crystal	case	method	remark	result
low-density amorphous InGaZnO₄ (5.24 g/cm³)	O atom (neighbours Ga at 1.87 Å (which has 4 O), Ga at 1.88 Å (4 O), In at 2.20 Å (5 O)), quenched sample no. 8, free of defects	HSE06 ΔSCF on r2SCAN geometries	not checked against measurements; a learned potential made the glass	O 1s core-level binding energy shift relative to the O average in the defect-free film 0.66 eV
methylated amorphous SiO2 (a model of SiOCH), with 2.8 Si-CH3 and 1.4 OH per nm²	reaction O-H* + Ru(tmm)(CO)3 → O-Ru(CO)3(tmm·H)* (Ru(tmm)(CO)3 = tricarbonyl(trimethylenemethane)ruthenium) at a full inhibitor layer of (dimethylamino)dimethyl(3,3,3-trifluoropropyl)silane (bound by SiMe2(C2H4CF3)(NMe2) + H* → SiC5H10F3* + C2H7N; 0.7 per nm²), 1.45 nm² cell	optB88-vdW//r2SCAN+rVV10	not checked against measurements; includes a rearrangement of the surface; one patch of a glass that a learned potential made; the slab may have a lower form	reaction energy before product desorption, relative to the separated reactants 0.34 eV